First-principles data

the learned potential PET-MAD (on structures that it relaxed and DFT didn't) predicts that NaBF4 (space group Pmn21) (ion: Na, by: vacancy) has a migration barrier for Na by vacancies, by a learned potential of 0.36 eV and a migration barrier for Na by vacancies in all three directions, by a learned potential of 0.76 eV. the learned potential PET-MAD (on structures that it relaxed and DFT didn't) gives ordered Na$_{0.8}$Li$_{0.2}$F (space group Imm2) (ion: Na, by: vacancy) a migration barrier for Na by vacancies, by a learned potential of 0.62 eV. the learned potential PET-MAD (on structures that it relaxed and DFT didn't) gives sodium antimonate (space group Fddd) (ion: Na, by: vacancy) a migration barrier for Na by vacancies, by a learned potential of 0.93 eV and a migration barrier for Na by vacancies in all three directions, by a learned potential of 0.93 eV. a learned potential (on structures that it relaxed and DFT didn't) predicts that Na2HgSnS4 (space group I-4) (ion: Na, by: vacancy, directions: 1) has a migration barrier for Na by vacancies, by a learned potential of 0.19 eV. the learned potential PET-OMat (on structures that it relaxed and DFT didn't) predicts that O3-type sodium chromite (ion: Na, by: vacancy) has a migration barrier for Na by vacancies, by a learned potential of 0.97 eV. the learned potential PET-MAD (on structures that it relaxed and DFT didn't) predicts that TiLaNaO$_{4}$ (space group P4/nmm) (ion: Na, by: vacancy) has a migration barrier for Na by vacancies, by a learned potential of 0.33 eV. a learned potential (on structures that it relaxed and DFT didn't) predicts that sodium ditungstate (space group Cmc2$_{1}$) (ion: Na, by: vacancy, directions: 1) has a migration barrier for Na by vacancies, by a learned potential of 1.04 eV. the learned potential PET-MAD (on structures that it relaxed and DFT didn't) predicts that WVNaO$_{6}$ (space group P3) (ion: Na, by: vacancy) has a migration barrier for Na by vacancies, by a learned potential of 1.31 eV and a migration barrier for Na by vacancies in all three directions, by a learned potential of 1.52 eV.